Computed values

AlN(10-10), with one NH2 on each top Al and one H on each top N, after replacing 1.1 NH2 per nm² by F, reaction NH2(surface) + HF(g) → F(surface) + NH3(g), 0.93 nm² cell by HSE06//r²SCAN+rVV10 (remark: not checked against measurements) → mean differential reaction energy over the range from zero to this coverage -1.48 eV
In2O3 in the amorphous state, O atom (bonded to 3 In; 2.62 Å from the defect) at an O vacancy (charge +2; the missing O was bonded to 4 In; nearest metals In at 2.2 Å, In at 2.5 Å, In at 2.9 Å, In at 3.0 Å and In at 3.6 Å) by r²SCAN (remark: not checked against measurements; a learned potential made the glass; without the cell's charged background, about 0.2 eV higher per unit of positive charge; with the core hole its sign may differ) → ΔE_B(O 1s, initial state) with respect to the pristine-film O average 0.12 eV, defect-induced initial-state shift in the O 1s binding energy of the same atom 0.17 eV
clean (110)-oriented NiAl surface, O atom (bonded to H and C, and to Al of the surface) of intact adsorbed iPrOH, adsorbed at a surface density of 1.08 × 10¹⁴ per cm² by r²SCAN on r²SCAN+rVV10 geometries → ground-state QTAIM charge of O -1.31 e, Bader charge on O in the core-hole state, including the charge of the hole -0.94 e, adsorbate's uptake of Bader electrons in response to core ionisation (overstates the charge transfer) 0.38
bare TiN(100), reaction butanal → C4H8O* (in which its C bonds to the surface's N), 1.16 nm² cell by r²SCAN+rVV10 (remark: this method missed its lab check on barriers; the path was followed in a higher electronic state) → activation barrier relative to the adsorbed state 0.80 eV, transition-state energy referenced to the reactants at infinite separation -0.79 eV
cobalt aluminide (Pm-3m, #221), freestanding (110) thin film (t = 2.99 nm), number of atomic layers: 15, T: 300 K, transport axis: [001] by r²SCAN on rescaled PBEsol geometries (remark: not checked against measurements) → width-normalized ballistic conductance at ΔE_F = -0.2 eV 18.4 G₀/nm, width-normalized ballistic conductance at ΔE_F = -0.1 eV 19.0 G₀/nm, width-normalized ballistic conductance at ΔE_F = +0.1 eV 19.7 G₀/nm, width-normalized ballistic conductance at ΔE_F = +0.2 eV 24.8 G₀/nm
fifth intermediate in the aqueous cleavage of the Si-N bond of Si(NH2)2F-NHSiH3 (a cluster model of silicon nitride) by H2SO4, 3 further explicit waters, etchant at 1 mol/L, its parts already together, associative path; at this point: adduct by B3LYP-D4/C-PCM → length of the Si–N bond to the leaving group 1.760 Å
the aqueous cleavage of the Si-N bond of Si(OH)F2-NHSiH3 (a cluster model of silicon nitride) by HF with H3O⁺, 3 further explicit waters, etchant at 1 mol/L, its parts already together, associative path by B3LYP-D4/C-PCM (remark: this method missed its lab check; ωB97M-V's Si-N barriers are far below those from measured etch rates) → Gibbs free energy increase at 25 °C between the two points that define the ωB97M-V barrier 51.3 kJ mol⁻¹
La,Ce-codoped t-ZrO2 (P42/nmc) with 12.5% La and 6.25% Ce on the cation sublattice and 3.12% of O sites vacant for charge compensation, zero pressure, one Zr26La4Ce2O62 SQS by r²SCAN+rVV10 (remark: the tetragonal cell is distorted, and is tetragonal only on average) → average Born effective charge of La 4.25 e, average Born effective charge of Zr 5.43 e, average Born effective charge of Ce 5.35 e, average Born effective charge of O -2.73 e
organosilicate glass (SiCOH) with CH2 as a quarter of its bridges (modelled as Si32C16O48H32), reaction Si-C + HCl → Si-Cl + H-C of one molecule with one Si-C bond, at one 1.85 Å bond picked as typical, with the attacked Si bonded to 2 O and 2 C, and the leaving C to 2 H and 2 Si at angles of 110°, 110° and 111° to the bond by transition-state theory on r²SCAN+rVV10 (remark: not checked against measurements; the glass is a bond-switching model; may be several orders of magnitude too high; no tunnelling or back reaction) → log10 of the rate constant in s⁻¹ from the pre-reaction complex at 25 °C -23.3, reaction rate per bond at 25 °C in equilibrium with a gas reservoir at 1 bar (log10 of the value in s⁻¹) -23.3
amorphous oxide of In and Ga in the atomic ratio 3:1, In atom (bonded to 5 O at 2.04 to 2.20 Å), undefected host, quenched structure no. 4 by r²SCAN with semicore states (remark: such values missed their lab check, which had only other elements; a learned potential made the glass) → ¹¹⁵In NQCC (C_Q) -153 MHz
Al2Lu intermetallic (Fd-3m, #227), Al vacancy (V_Al) by PBEsol + defect scattering theory (remark: not checked against measurements) → dρ_0/dc (c → 0) 24.0 μΩ cm per at.%
Ge(100)-(2×1), with one OH and one H on each dimer, and every OH on the same side of the row, reaction O-H* + SiH3(NiPr2) → O-SiH3* + HNiPr2 (first ligand exchange), 1.28 nm² cell by RPBE//r²SCAN+rVV10 (remark: r2SCAN+rVV10 missed its lab check on barriers; a higher saddle may lie on the way; includes a rearrangement after desorption) → effective energy barrier including the desorption step (largest climb from any state to any later state) 0.99 eV